Task: estimate the HSE result for In3Ga3NP4As in P1 (-0.75% biaxial strain in the (010) plane).
Answer: longest distance from Ga to its first shell of neighbours 2.398 Å and strain normal to the (010) plane 0.564 %

Q: What does r²SCAN give for Y3ScGa2Se6 in Cm (+0.8% (100) biaxial strain)?
A: The longest distance from Ga to its first shell of neighbours is 3.422 Å and the strain normal to the (100) plane is -0.494 %.

Q: What does HSE06+D3 give for In2Al2Ga2Te5Se in Cm (+3% uniaxial strain along [010])?
A: The longest distance from Ga to its first shell of neighbours is 2.710 Å and the mean transverse strain is -0.889 %.

Q: What does HSE give for ZnGa2S2TeSe in P1 (-0.8% uniaxial strain along [001])?
A: The longest distance from Ga to its first shell of neighbours is 2.602 Å and the mean transverse strain is 0.214 %.

Q: What does r²SCAN give for InAl2GaSb3As in Pm (-1% (001) biaxial strain)?
A: The longest distance from Ga to its first shell of neighbours is 2.716 Å and the strain normal to the (001) plane is 0.641 %.

Q: What does r²SCAN give for LuGa2Al4P7 in Imm2 (at 0.5 GPa)?
A: The longest distance from Ga to its first shell of neighbours is 2.376 Å and the change in volume is -0.582 %.

Q: What does HSE give for Sc3InGaN5 in Imm2 (-4.5% biaxial strain in the (001) plane)?
A: The longest distance from Ga to its first shell of neighbours is 2.158 Å and the strain normal to the (001) plane is 2.733 %.

Task: estimate the r²SCAN result for Ni3HgAlGa in Pmmm.
Answer: longest distance from Ga to its first shell of neighbours 2.508 Å

Task: estimate the r²SCAN result for Y3GaSe4S2 in P1 (+1.2% (001) biaxial strain).
Answer: longest distance from Ga to its first shell of neighbours 2.439 Å and strain normal to the (001) plane -1.037 %

Task: estimate the HSE result for In2Ga3P5 in Imm2 (+1.6% (100) biaxial strain).
Answer: longest distance from Ga to its first shell of neighbours 2.418 Å and strain normal to the (100) plane -0.868 %

Q: What does HSE give for Sc2InGaN4 in Ima2?
A: The longest distance from Ga to its first shell of neighbours is 2.026 Å.

Task: estimate the r²SCAN result for Co5Ga6 in Immm (uniaxially strained by -2% along [100]).
Answer: longest distance from Ga to its first shell of neighbours 3.036 Å and mean transverse strain 0.558 %